Calculated properties

* ZnAlAsS [#31]: r2SCAN electronic part of the relative permittivity at the r²SCAN level 6.79